DFT results

Formula; System; Functional; Remark; Site-projected s spin magnetisation (PAW sphere) [electrons]; Atomic p spin population (PAW sphere) [electrons]; Local d spin magnetization in the PAW sphere [electrons]
a-InGaZnO4 (low density, 5.24 g/cc); "In atom (neighbours O at 2.02, 2.07, 2.11 and 2.17 Å; nearest metal Zn at 3.25 Å; 4.5 Å from the defect) at an O vacancy (charge +1; the missing O was bonded to 1 Ga and 3 Zn; nearest metals Ga at 1.8 Å, Zn at 2.5 Å, Zn at 2.5 Å, Zn at 2.7 Å and Zn at 3.7 Å)"; DFT-r2SCAN; "a learned potential made the glass; this form is never the stable one in HSE06"; 0.002; 0.000; 0.000